formula, space group, system, theory, remark, result
trigonal intermetallic ZnAl2, No. 164, -, PBE, -, mean density of states in a window of roughly ±0.2 eV centred on E_F 0.353 states/eV per atom; average band velocity magnitude at E_F 12.80 10⁵ m/s
cubic Co2RuSi (cobalt ruthenium silicide), No. 225, -, WC, -, mean density of states in a window of roughly ±0.2 eV centred on E_F 1.344 states/eV per atom; average band velocity magnitude at E_F 2.174 10⁵ m/s; DOS spin polarization near E_F -55.71 %; largest single-site spin moment (m_max) 1.323 μB
tetragonal Ba2BiTaO6 (barium bismuth tantalum oxide), No. 123, pressurized to 2.5 GPa, r2SCAN, -, mean density of states in a window of roughly ±0.2 eV centred on E_F 0.095 states/eV per atom
rhombohedral La2MnFeO6 (lanthanum manganese iron oxide), No. 148, -, PBEsol, not the ground state, mean density of states in a window of roughly ±0.2 eV centred on E_F 0.315 states/eV per atom; DOS spin polarization near E_F -99.86 %; largest single-site spin moment (m_max) 3.578 μB